{"compound": "TlBaI3", "space_group": "Pnma", "system": "temperature: 300", "method": "r2SCAN+rVV10", "4-phonon to total scattering rate ratio for heat-carrying modes (phonon BTE, r2SCAN, 300 K) [%]": 17, "mean free path above which phonons carry half of the heat at room temperature (Boltzmann transport, r²SCAN) [nm]": 4.8}
{"compound": "CaB2O3F2", "space_group": "C2", "method": "hybrid DFT (HSE06)", "calculated min. direct gap [eV]": 8.24}
{"compound": "NaSb(BO3)2", "space_group": "R-3", "system": "temperature: 300", "method": "DFT (r2SCAN)", "4-phonon to total scattering rate ratio for heat-carrying modes (phonon BTE, r2SCAN, 300 K) [%]": 9, "mean free path above which phonons carry half of the heat at room temperature (Boltzmann transport, r²SCAN) [nm]": 54.3}
{"compound": "YZrSe2", "space_group": "R-3m", "system": "wavelength: 633, thickness: 10", "method": "DFT (PBEsol)", "C* (CIE L*C*h)": 23, "solar absorptance of a flat surface [%]": 30, "light transmittance τv of a layer of thickness 10 nm under daylight illumination [%]": 55, "photon-energy span of the hyperbolic band [eV]": 0.00, "variation of reflectance R with polarisation at 633 nm [points]": 2, "volume-normalized absorption cross-section of a small spherical particle in water, averaged over λ = 400–700 nm [μm² per μm³]": 44.1}
{"compound": "WMoTe4", "space_group": "Pm", "system": "non-spin-polarized", "method": "hybrid DFT (HSE06)", "cell volume per atom [Å³/atom]": 28}
{"compound": "CsSbB6O12", "space_group": "R-3", "method": "r2SCAN+rVV10", "density ρ [g/cm3]": 3.59, "cohesive energy per atom [eV atom⁻¹]": 6.21}
{"compound": "RbTlBi2S4", "space_group": "C2", "method": "r2SCAN, averaged at 300 K", "average hole effective mass [m0]": 0.66}
{"compound": "KNaBe2F6", "space_group": "C2/c", "method": "r2SCAN+rVV10", "density ρ [g/cm3]": 2.69, "E_hull (compound itself excluded from the hull) [meV atom⁻¹]": -3, "cohesive energy per atom [eV atom⁻¹]": 4.90}